Compound & System & Functional & Remark & Result \\
\hline
H-transfer step from adsorbed CH3CH2CH to the Rh(111) surface, CH3CH2CH* → CH3CH2C* + H* & - & harmonic transition-state theory on rev-vdW-DF2 & this method missed its lab check on barriers & log10 of the forward rate constant in s⁻¹ (200 °C) 13.0; log10 of the forward rate constant in s⁻¹ (300 °C) 13.1; log10 of the forward rate constant in s⁻¹ (400 °C) 13.1; log10 of the backward rate constant in s⁻¹ (300 °C, per site at unit coverages) 6.0 \\
the reaction RhCl3* + AlI2* → AlClI2* + RhCl2* on Al/Rh-terminated RhAl(110) & - & harmonic transition-state theory on RPBE//rev-vdW-DF2 & a pose with a barely broken bond is lower; close to its periodic image, so may depend on the cell's size & log10 of the forward rate constant in s⁻¹ (200 °C, per site at unit coverages) 9.0; log10 of the forward rate constant in s⁻¹ (300 °C, per site at unit coverages) 9.6; log10 of the forward rate constant in s⁻¹ (400 °C, per site at unit coverages) 10.0; log10 of the backward rate constant in s⁻¹ (300 °C, per site at unit coverages) 1.4 \\
H-transfer step from adsorbed CH2NH2 to the Ru(0001) surface, CH2NH2* → CH2NH* + H* & - & harmonic transition-state theory on rev-vdW-DF2 & this method missed its lab check on barriers & log10 of the forward rate constant in s⁻¹ (200 °C) 3.0; log10 of the forward rate constant in s⁻¹ (300 °C) 4.8; log10 of the forward rate constant in s⁻¹ (400 °C) 6.0; log10 of the backward rate constant in s⁻¹ (300 °C, per site at unit coverages) 1.6 \\
H-transfer step from adsorbed SiH2Cl to the Ir(111) surface, SiH2Cl* → SiHCl* + H* & - & harmonic transition-state theory on optB88-vdW//rev-vdW-DF2 & the same calculation in rev-vdW-DF2 missed its lab check on barriers; the saddle is mainly another motion than the bond's breaking & log10 of the forward rate constant in s⁻¹ (200 °C) 11.5; log10 of the forward rate constant in s⁻¹ (300 °C) 11.7; log10 of the forward rate constant in s⁻¹ (400 °C) 11.8; log10 of the backward rate constant in s⁻¹ (300 °C, per site at unit coverages) 4.3 \\
breakdown of Mo(C2H4)F4 already adsorbed on molybdenum (110) into MoF4* and C2H4* & - & harmonic transition-state theory on optB88-vdW//rev-vdW-DF2 & the same calculation in rev-vdW-DF2 missed its lab check on barriers; the saddle has no imaginary mode on a rigid slab & log10 of the forward rate constant in s⁻¹ (200 °C) 6.0; log10 of the forward rate constant in s⁻¹ (300 °C) 7.2; log10 of the forward rate constant in s⁻¹ (400 °C) 8.1; log10 of the backward rate constant in s⁻¹ (300 °C, per site at unit coverages) 2.4 \\
Al/Ir-terminated IrAl(110): AlH(N(CH3)3)* -> AlH* + N(CH3)3* & - & harmonic transition-state theory on optB88-vdW//rev-vdW-DF2 & the same calculation in rev-vdW-DF2 missed its lab check on barriers; a bond is so stretched that an adsorbate may be little more than its pieces; the saddle has no imaginary mode on a rigid slab & log10 of the forward rate constant in s⁻¹ (200 °C) 5.0; log10 of the forward rate constant in s⁻¹ (300 °C) 6.3; log10 of the forward rate constant in s⁻¹ (400 °C) 7.2 \\
the reaction CHCHCHCCCH* → CHCHCHCC* + CH* on Si-terminated hexagonal MoSi2(10-11) & - & harmonic transition-state theory on rev-vdW-DF2 & this method missed its lab check on barriers & log10 of the forward rate constant in s⁻¹ (200 °C) -2.5; log10 of the forward rate constant in s⁻¹ (300 °C) 0.2; log10 of the forward rate constant in s⁻¹ (400 °C) 2.2; log10 of the backward rate constant in s⁻¹ (300 °C, per site at unit coverages) -1.7 \\
CH3CH2CH2C(ads) → CH3CH2CHC(ads) + H(ads) on Si-terminated NbSi2(10-12) & - & harmonic transition-state theory on r2SCAN+rVV10//rev-vdW-DF2 & the same calculation in rev-vdW-DF2 missed its lab check on barriers & log10 of the forward rate constant in s⁻¹ (200 °C) 4.9; log10 of the forward rate constant in s⁻¹ (300 °C) 6.2; log10 of the forward rate constant in s⁻¹ (400 °C) 7.2; log10 of the backward rate constant in s⁻¹ (300 °C, per site at unit coverages) 5.0 \\
reaction Co(CH3NC(CH2)NCH3)(Me-amd)* → Co(Me-amd)* + CH3NC(CH2)NCH3* on Si-terminated CoSi2(111) & Me-amd: N,N'-dimethylacetamidinate & harmonic transition-state theory on optB88-vdW//rev-vdW-DF2 & the same calculation in rev-vdW-DF2 missed its lab check on barriers; the barrier may be too low, as DFT didn't follow the whole path & log10 of the forward rate constant in s⁻¹ (200 °C) 4.0; log10 of the forward rate constant in s⁻¹ (300 °C) 5.9; log10 of the forward rate constant in s⁻¹ (400 °C) 7.2; log10 of the backward rate constant in s⁻¹ (300 °C, per site at unit coverages) 0.2 \\
O-transfer step from adsorbed CH3NCH2O to the Cu(111) surface, CH3NCH2O* → CH3NCH2* + O* & - & harmonic transition-state theory on optB88-vdW//rev-vdW-DF2 & the same calculation in rev-vdW-DF2 missed its lab check on barriers & log10 of the forward rate constant in s⁻¹ (200 °C) 7.5; log10 of the forward rate constant in s⁻¹ (300 °C) 8.6; log10 of the forward rate constant in s⁻¹ (400 °C) 9.3; log10 of the backward rate constant in s⁻¹ (300 °C, per site at unit coverages) 8.5 \\
surface reaction CH3OH* → CH3O* + H* on the Si-terminated MnP-type RhSi(011) surface (axes b < a < c) & - & harmonic transition-state theory on rev-vdW-DF2 & this method missed its lab check on barriers & log10 of the forward rate constant in s⁻¹ (200 °C) 11.3; log10 of the forward rate constant in s⁻¹ (300 °C) 11.5; log10 of the forward rate constant in s⁻¹ (400 °C) 11.7; log10 of the backward rate constant in s⁻¹ (300 °C, per site at unit coverages) 4.1; log10 of the reaction probability per collision from the gas (300 °C) 0.0 \\
the reaction CH2OH* → CHOH* + H* on W(110) & - & harmonic transition-state theory on RPBE//rev-vdW-DF2 & - & log10 of the forward rate constant in s⁻¹ (200 °C) 8.4; log10 of the forward rate constant in s⁻¹ (300 °C) 9.2; log10 of the forward rate constant in s⁻¹ (400 °C) 9.8; log10 of the backward rate constant in s⁻¹ (300 °C, per site at unit coverages) 5.3 \\